Simulation summary

Compound	Space group	Case	Method	Result
RhSCl	#186	start: r²SCAN, carriers: holes	G0W0@r2SCAN	G0W0 hole effective mass along the lightest direction 1.65 mₑ; G0W0 hole effective mass along the heaviest direction 3.26 mₑ; assured hole density-of-states effective mass (G0W0) 3.97 mₑ; G₀W₀ valence-band complexity factor 2.9; assured hole Fermi-surface complexity factor Nv*K* at the G₀W₀ level 2.9
Ni4CoGeO8	#216	-	r2SCAN+U	shear modulus 87 GPa; tensile modulus 227 GPa
Sc3AlO	Pm-3m	spin-orbit: if heavy	r2SCAN with the coupling to phonons	Sommerfeld constant from r2SCAN with any spin-orbit coupling correction included 10.64 mJ/(mol K²)
TiTa4N6	P6322	gap: HSE06, wavelength: 248, period: 100, width: 30, height: 240	r2SCAN, with independent particles	index of refraction of the film at 248 nm 2.78; extinction coefficient κ of the film at a wavelength of 248 nm 1.63
K2AlOHF5	#3	-	r2SCAN	ΔHf -2.91 eV per atom
HfSiTe	#129	-	r2SCAN+rVV10	ħω_p,a 4.42 eV; intraband plasma frequency for b-axis polarisation 4.42 eV; c-axis plasma energy ħω_p 1.25 eV; ωp (maximum over directions) 4.42 eV
MnAlSi	#107	-	Boltzmann equation in r2SCAN	ratio of coherence conductivity κc to total lattice thermal conductivity κL at 300 K (BTE with the r2SCAN functional) 0.00 %; ratio of maximum to minimum directional lattice thermal conductivity at 300 K from the Boltzmann transport equation with the r2SCAN functional 1.16; minimum over directions of the lattice thermal conductivity κl at 300 K from r2SCAN Boltzmann transport 32.17 W m-1 K-1; mean relative phonon linewidth at 300 K (BTE, r2SCAN) 0.50 %; lattice thermal conductivity (κxx + κyy + κzz)/3 at 300 K (r2SCAN, BTE) 35.64 W m-1 K-1; direction-averaged κL (r2SCAN, 300 K, 20 nm grains) 14.2 W m-1 K-1
RbBiSb	#12	-	r2SCAN	shear modulus 7 GPa; tensile modulus 18 GPa